Simulation summary

crystal  system  functional  remark  ¹⁷O NMR quadrupolar coupling parameter C_Q [MHz]
amorphous InGaZnO4 of low density (4.75 g/cm³)  O atom (bonded to 1 Ga and 2 Zn at 1.86 to 1.94 Å), defect-free, quenched sample 5  LAK on r2SCAN geometries  such values missed their lab check; a learned potential made the glass  3.09